Crystal	Space group	Method	Result
Cs2Sc2TiSe6	C2/m	r²SCAN+rVV10 shifted to the HSE06 gap	refractive index at long wavelengths 2.62; electronic permittivity 6.87; refractive index at 589 nm 2.93; birefringence at long wavelengths 0.346; birefringence at 589 nm 0.408; onset of direct absorption at 1 per μm 1.77 eV
GdSb2O4Cl	P4/mmm	r²SCAN shifted to the HSE06 gap	refractive index at long wavelengths 2.33; electronic permittivity 5.42; refractive index at 589 nm 2.45; birefringence at long wavelengths 0.108; birefringence at 589 nm 0.072; onset of direct absorption at 1 per μm 2.52 eV
Sr2AsN2	C2/m	r²SCAN shifted to the HSE06 gap	refractive index at long wavelengths 3.25; electronic permittivity 10.6; refractive index at 589 nm 3.05; birefringence at long wavelengths 0.813; birefringence at 589 nm 1.497; onset of direct absorption at 1 per μm 1.10 eV
CsZnI3	Cmc2_1	r²SCAN+rVV10 shifted to the HSE06 gap	refractive index at long wavelengths 1.95; electronic permittivity 3.81; refractive index at 589 nm 2.01; birefringence at long wavelengths 0.065; birefringence at 589 nm 0.077; Abbe number 21
ZnFeSnO4	P4_122	r²SCAN+U shifted to the HSE06 gap	refractive index at long wavelengths 1.98; electronic permittivity 3.92; refractive index at 589 nm 2.04; birefringence at long wavelengths 0.003; birefringence at 589 nm 0.003; onset of direct absorption at 1 per μm 2.91 eV
BaTeF6	Fdd2	r²SCAN shifted to the HSE06 gap	refractive index at long wavelengths 1.59; electronic permittivity 2.53; refractive index at 589 nm 1.61; birefringence at long wavelengths 0.027; birefringence at 589 nm 0.029; Abbe number 55
CsSnBO3	P2_13	r²SCAN shifted to the HSE06 gap	refractive index at long wavelengths 1.76; electronic permittivity 3.10; refractive index at 589 nm 1.81; Abbe number 21; onset of direct absorption at 1 per μm 4.59 eV; calculated onset above band gap 0.21 eV
C11H11CdN3O8	P-1	r²SCAN+rVV10 shifted to the HSE06 gap	refractive index at long wavelengths 1.76; electronic permittivity 3.09; refractive index at 589 nm 1.81; birefringence at long wavelengths 0.318; birefringence at 589 nm 0.358; Abbe number 20
CdP2O6	C2/c	r²SCAN shifted to the HSE06 gap	refractive index at long wavelengths 1.60; electronic permittivity 2.55; refractive index at 589 nm 1.61; birefringence at long wavelengths 0.021; birefringence at 589 nm 0.022; Abbe number 75
Rb2HgPaCl6	R3	r²SCAN+rVV10 shifted to the HSE06 gap	refractive index at long wavelengths 1.59; electronic permittivity 2.54; refractive index at 589 nm 1.61; birefringence at long wavelengths 0.002; birefringence at 589 nm 0.003; Abbe number 40
Ag2ZrSe2S	C2/m	r²SCAN shifted to the HSE06 gap	refractive index at long wavelengths 2.92; electronic permittivity 8.53; refractive index at 589 nm 3.50; birefringence at long wavelengths 0.146; birefringence at 589 nm 0.477; onset of direct absorption at 1 per μm 1.78 eV
NbOICl2	C2	r²SCAN+rVV10 shifted to the HSE06 gap	refractive index at long wavelengths 2.35; electronic permittivity 5.53; refractive index at 589 nm 2.74; birefringence at long wavelengths 0.414; birefringence at 589 nm 0.845; onset of direct absorption at 1 per μm 2.23 eV
Ba2GdRuO6	Fm-3m	r²SCAN shifted to the HSE06 gap	refractive index at long wavelengths 2.28; electronic permittivity 5.18; refractive index at 589 nm 2.42; onset of direct absorption at 1 per μm 2.96 eV; calculated onset above band gap 0.76 eV; onset of direct absorption at 10 per μm 3.00 eV
C9H14AgN3O5	P-1	r²SCAN+rVV10 shifted to the HSE06 gap	refractive index at long wavelengths 1.77; electronic permittivity 3.15; refractive index at 589 nm 1.85; birefringence at long wavelengths 0.311; birefringence at 589 nm 0.397; onset of direct absorption at 1 per μm 2.40 eV
CsBiBeS3	P2_1/m	r²SCAN shifted to the HSE06 gap + SOC	refractive index at long wavelengths 2.48; electronic permittivity 6.17; refractive index at 589 nm 2.88; birefringence at long wavelengths 0.282; birefringence at 589 nm 0.602; onset of direct absorption at 1 per μm 2.18 eV
Rb2RuBrCl5	I4mm	r²SCAN+rVV10 shifted to the HSE06 gap	refractive index at long wavelengths 2.01; electronic permittivity 4.03; refractive index at 589 nm 1.76; birefringence at long wavelengths 0.060; birefringence at 589 nm 0.657; onset of direct absorption at 1 per μm 1.78 eV
Bi2ScS4Br	C2/m	r²SCAN+rVV10 shifted to the HSE06 gap	refractive index at long wavelengths 2.95; electronic permittivity 8.68; refractive index at 589 nm 3.26; birefringence at long wavelengths 0.196; birefringence at 589 nm 0.243; onset of direct absorption at 1 per μm 2.73 eV
C6H5Ag2ClO5S	P21/c	r²SCAN+rVV10 shifted to the HSE06 gap	refractive index at long wavelengths 1.87; electronic permittivity 3.49; refractive index at 589 nm 1.92; birefringence at long wavelengths 0.193; birefringence at 589 nm 0.219; Abbe number 20
CsHgBr	Fmmm	r²SCAN+rVV10 shifted to the HSE06 gap	refractive index at long wavelengths 2.02; electronic permittivity 4.09; refractive index at 589 nm 2.22; birefringence at long wavelengths 0.149; birefringence at 589 nm 0.384; onset of direct absorption at 1 per μm 2.38 eV
Cs2Na12S7	P-3	r²SCAN shifted to the HSE06 gap	refractive index at long wavelengths 1.90; electronic permittivity 3.62; refractive index at 589 nm 1.98; birefringence at long wavelengths 0.001; birefringence at 589 nm 0.004; Abbe number 15
La2(CN2)3	C2/m	r²SCAN shifted to the HSE06 gap	refractive index at long wavelengths 2.06; electronic permittivity 4.23; refractive index at 589 nm 2.13; birefringence at long wavelengths 0.710; birefringence at 589 nm 0.796; Abbe number 21
Rb3NaCr2O8	P-3m1	r²SCAN shifted to the HSE06 gap	refractive index at long wavelengths 1.84; electronic permittivity 3.37; refractive index at 589 nm 1.89; birefringence at long wavelengths 0.035; birefringence at 589 nm 0.038; Abbe number 21
RbSeH	P2_1/m	r²SCAN+rVV10 shifted to the HSE06 gap	refractive index at long wavelengths 1.76; electronic permittivity 3.09; refractive index at 589 nm 1.81; birefringence at long wavelengths 0.011; birefringence at 589 nm 0.007; Abbe number 20
CsAsS	C2/m	r²SCAN+rVV10 shifted to the HSE06 gap	refractive index at long wavelengths 2.52; electronic permittivity 6.33; refractive index at 589 nm 2.31; birefringence at long wavelengths 0.618; birefringence at 589 nm 0.496; onset of direct absorption at 1 per μm 1.22 eV